Computed values

| Formula | Space group | Functional | Result |
|---|---|---|---|
| Na2B2O4(OH)4·6H2O | P-1 | r2SCAN+rVV10 | exfoliation energy 39.2 meV/Å²; E_exf per atom 60 meV/atom; ionization potential (IP) of the isolated layer 5.72 eV; monolayer EA 0.92 eV; out-of-plane distance between a layer's outermost nuclei 4.56 Å |
| arsenic monoselenide (AsSe) | Pmma | r2SCAN+rVV10 | exfoliation energy 11.3 meV/Å²; E_exf per atom 53 meV/atom; exfoliation energy from a more stable stacking 19.2 meV/Å²; single-layer electronic density of states at the Fermi energy 0.09 per eV per atom; monolayer band overlap 0.38 eV |
| ZnMn3O7·3H2O | R-3 | r2SCAN+U+rVV10 | exfoliation energy 52.3 meV/Å²; E_exf per atom 64 meV/atom; exfoliation energy E_exf with the layer frozen at its bulk geometry 89.9 meV/Å²; ionization potential (IP) of the isolated layer 6.05 eV |
| TiNbTe4 | P2/m | r2SCAN+rVV10 | exfoliation energy 23.6 meV/Å²; E_exf per atom 95 meV/atom; single-layer electronic density of states at the Fermi energy 0.56 per eV per atom; Φ_monolayer 4.76 eV; out-of-plane distance between a layer's outermost nuclei 3.56 Å |